Computed values

| Formula | Case | Functional | Remark | Result |
|---|---|---|---|---|
| amorphous Fe74Co5Nb2Cu1B18 alloy (at.%) | - | r²SCAN | a learned potential made the glass; some cells are partly ordered | harmonic phonon specific heat at 500 K 0.484 J g⁻¹ K⁻¹; harmonic phonon specific heat at 600 K 0.492 J g⁻¹ K⁻¹ |
| a-Ge42P8Te19Se31 (at.%) | - | r2SCAN+rVV10 | a learned potential made the glass; this method failed its lab check; its conductivities tend to be low | Allen-Feldman thermal conductivity at 100 K 0.154 W/(m K); Allen-Feldman thermal conductivity at 150 K 0.163 W/(m K); Allen-Feldman thermal conductivity at 200 K 0.167 W/(m K); Allen-Feldman thermal conductivity at 250 K 0.169 W/(m K); Allen-Feldman thermal conductivity at 400 K 0.171 W/(m K); Allen-Feldman thermal conductivity at 500 K 0.172 W/(m K) |
| a-B63Si37 (ρ = 2.404 g/cm³) | - | r2SCAN+rVV10 | a learned potential made the glass | tensile modulus 197.077 GPa; mean coordination 5.156; average bond distance 1.963 angstrom; energy of formation from the elements 0.256 eV per atom; P -2.403 GPa |
| a-C65Si35 (ρ = 2.462 g/cm³) | - | r2SCAN+rVV10 | a learned potential made the glass | P -3.9 GPa |
| amorphous Si67N17H16 at 2.361 g/cm³ | - | r2SCAN+rVV10 | a learned potential made the glass; this method failed its lab check; its conductivities tend to be low | thermal conductivity (Allen-Feldman, 300 K) 0.698 W/(m K); thermal diffusivity κ/(ρc) at 300 K 0.386 mm²/s |
| a-Se60As40 | electrons trapped by the film itself, mean of the individual site values | HSE | this method missed its lab check; a learned potential made the glass; only 2 of 6 sites gave a value | vertical trap level above the valence band edge for q = -2 → -1 0.58 eV; vertical CTL (-2 → -1) depth from the CBM 1.33 eV |
| a-O45.45Si36.36N18.18 | Nb at the Si position (Nb_Si), mean of the individual site values | HSE | this method missed its lab check in oxides; a learned potential made the glass; HSE06 spreads holes too much in silica | vertical trap level above the valence band edge for q = +1 → 0 3.32 eV; vertical CTL (+1 → 0) depth from the CBM 2.14 eV; vertical trap level above the valence band edge for q = 0 → +1 1.18 eV; vertical CTL (0 → +1) depth from the CBM 4.27 eV; vertical trap level above the valence band edge for q = 0 → -1 5.45 eV; vertical CTL (0 → -1) depth from the CBM 0.00 eV |
| a-Ge21Si15Te64 (at.%) | - | a learned potential | - | volumetric mass density 4.804 g/cm³; atomic number density 28.610 atoms/nm³; mean coordination number ⟨r⟩ 2.761 |
| a-B46Si40C14 (ρ = 2.492 g/cm³) | - | r2SCAN+rVV10 | a learned potential made the glass | harmonic phonon specific heat at 100 K 0.240 J g⁻¹ K⁻¹; harmonic phonon specific heat at 150 K 0.437 J g⁻¹ K⁻¹; harmonic phonon specific heat at 200 K 0.612 J g⁻¹ K⁻¹; harmonic phonon specific heat at 250 K 0.758 J g⁻¹ K⁻¹; harmonic phonon specific heat at 300 K 0.875 J g⁻¹ K⁻¹; harmonic phonon specific heat at 400 K 1.04 J g⁻¹ K⁻¹ |
| amorphous Fe51B26Co12P11 | - | r²SCAN | a learned potential made the glass | harmonic phonon specific heat at 100 K 0.232 J g⁻¹ K⁻¹; harmonic phonon specific heat at 150 K 0.341 J g⁻¹ K⁻¹; harmonic phonon specific heat at 200 K 0.412 J g⁻¹ K⁻¹; harmonic phonon specific heat at 250 K 0.459 J g⁻¹ K⁻¹; harmonic phonon specific heat at 300 K 0.492 J g⁻¹ K⁻¹; harmonic phonon specific heat at 400 K 0.530 J g⁻¹ K⁻¹ |
| amorphous La2Hf2O7 | Mg on La's site, mean over sites, Fermi level at the valence band's top, against hcp Mg and double hcp La | r²SCAN | the same calculation in HSE06 failed its lab check; a learned potential made the glass | formation energy of the 0 charge state 5.01 eV; formation energy of the -1 charge state 5.23 eV |
| amorphous As47Ge13Se40 | - | r2SCAN+rVV10 | a learned potential made the glass | high-frequency dielectric constant 9.19; static permittivity εs 13.5 |
| a-Al2O3–SiO2–La2O3 (48.4 mol% Al2O3, 36.1 mol% SiO2, 15.6 mol% La2O3) | - | r2SCAN+rVV10 | a learned potential made the glass | density d 3.65 g/cm³ |
| amorphous Si78Al8La8Ti6 oxide | - | a learned potential | - | volumetric mass density 2.591 g/cm³; atomic number density 66.223 atoms/nm³; average cation coordination 4.227 |
| a-Si0.72Ca0.17Y0.11O0.56N0.81 | - | r2SCAN+rVV10 | a learned potential made the glass | density d 3.18 g/cm³ |
| a-Si0.65Mg0.35O0.57N0.72 | - | r2SCAN+rVV10 | a learned potential made the glass | density d 2.90 g/cm³ |
| a-Ta2O5–Al2O3 (84 mol% Ta2O5, 16 mol% Al2O3) | - | r2SCAN with HSE06's shift | a learned potential made the glass | calculated optical band gap (Tauc) 4.751 eV; RI at 633 nm 2.022 |
| a-B25C65N10 (at.%, ρ = 2.802 g/cm³) | - | r2SCAN+rVV10 | a learned potential made the glass | harmonic phonon specific heat at 500 K 1.32 J g⁻¹ K⁻¹; harmonic phonon specific heat at 600 K 1.49 J g⁻¹ K⁻¹ |
| a-ZnO–Ga2O3–SiO2 (69 mol% ZnO, 19 mol% Ga2O3, 11.9 mol% SiO2) | - | r2SCAN+rVV10 | a learned potential made the glass; this method failed its lab check; its conductivities tend to be low | thermal conductivity (Allen-Feldman, 300 K) 0.736 W/(m K); thermal diffusivity κ/(ρc) at 300 K 0.288 mm²/s |
| a-Al2O3–La2O3–BaO (41.9 mol% Al2O3, 29.1 mol% La2O3, 29.1 mol% BaO) | - | r2SCAN+rVV10 | a learned potential made the glass | harmonic phonon specific heat at 500 K 0.500 J g⁻¹ K⁻¹; harmonic phonon specific heat at 600 K 0.518 J g⁻¹ K⁻¹ |
| a-Ge7Sb31Se12S50 (at.%) | - | r2SCAN+rVV10 | a learned potential made the glass; this method failed its lab check; its conductivities tend to be low | Allen-Feldman thermal conductivity at 600 K 0.178 W/(m K) |
| amorphous Zn54In22Sn19Ga5 oxide | - | r2SCAN+rVV10 | a learned potential made the glass; this method failed its lab check; its conductivities tend to be low | Allen-Feldman thermal conductivity at 100 K 0.459 W/(m K); Allen-Feldman thermal conductivity at 150 K 0.596 W/(m K); Allen-Feldman thermal conductivity at 200 K 0.688 W/(m K); Allen-Feldman thermal conductivity at 250 K 0.751 W/(m K); Allen-Feldman thermal conductivity at 400 K 0.846 W/(m K); Allen-Feldman thermal conductivity at 500 K 0.873 W/(m K) |
| a-TiO2–Nb2O5–Ta2O5–HfO2 (40 mol% TiO2, 17.3 mol% Nb2O5, 16 mol% Ta2O5, 26.7 mol% HfO2) | - | r2SCAN+rVV10 | a learned potential made the glass | minimum thermal conductivity at 300 K (Cahill-Pohl model) 0.88 W/(m K); κ_min (Cahill-Pohl, high-T limit) 0.97 W/(m K); longitudinal sound speed cL 4.71 km/s; shear wave speed 2.52 km/s |
| a-Ge10As12Te78 (at.%) | - | a learned potential | - | volumetric mass density 5.479 g/cm³; atomic number density 28.497 atoms/nm³; mean coordination number ⟨r⟩ 2.540 |